[HSE] O hopping along O-Si⁴⁺-O in amorphous SiO2, model C (around 60: Si-O-Si 131° and 129°): formation energy relative to the atom in crystalline Si = 4.34 eV, energy change in the hop = 0.160 eV, migration barrier = 2.65 eV
[PET-MAD (a learned potential)] Yb diffusing via the O-Si⁴⁺-O path in amorphous SiO2 at a strain of +2.0% (model A, site 110, Si-O-Si bond angles of 150° and 144°): formation energy relative to the atom in crystalline Si = -4.45 eV
[r²SCAN (CP2K, relaxed)] Ge hopping along O-Si⁴⁺-O in amorphous SiO2, model A (around 9: Si-O-Si 123° and 127°): formation energy relative to the atom in crystalline Si = 3.59 eV
[HSE] Si hopping along O-Sn(for Si⁴⁺)-O at a Si(110)/SiO2 interface, model D (around 16: Si-O-Si 129° and 152°) at +2.0% strain: formation energy relative to the atom in crystalline Si = 0.84 eV
[HSE] B migration along the O–Si⁴⁺–O path in a-SiO2 containing an oxygen vacancy (around site 126, Si–O–Si angles 162° and 131°): formation energy relative to the atom in crystalline Si = 2.16 eV, energy change in the hop = -1.17 eV, migration barrier = 2.40 eV
[HSE] S migration along the O–Si⁴⁺–O path in a-SiO2 containing an oxygen vacancy (around site 128, Si–O–Si angles 166° and 131°): formation energy relative to the atom in crystalline Si = 0.08 eV, energy change in the hop = -0.270 eV, migration barrier = 2.11 eV
[HSE] Si diffusion via the O–Si⁴⁺–O path around site 33 in a-SiO2 model C (∠Si–O–Si = 126°, 155°): formation energy relative to the atom in crystalline Si = 3.68 eV, energy change in the hop = 0.190 eV, migration barrier = 1.76 eV
[HSE06 (CP2K, on relaxed structures)] O-to-O hop of magnesium past substitutional Sn on the Si⁴⁺ site in model B of the Si(110)–SiO2 interface (Si–O–Si bond angles 139° and 128° around site 23): formation energy relative to the atom in crystalline Si = -5.92 eV
[HSE06 (VASP, on relaxed structures, arrangements: 3)] O-to-O hop of lead past substitutional Ge on the Si⁴⁺ site in model B of the Si(111)–SiO2 interface (Si–O–Si bond angles 124° and 143° around site 1): formation energy relative to the atom in crystalline Si = 1.54 eV
[HSE] arsenic diffusing by the O-Si⁴⁺-O route where SiO2 meets the Si(111) substrate (interface model A, around site 14, Si-O-Si bridging angles 139° and 118°): formation energy relative to the atom in crystalline Si = 6.05 eV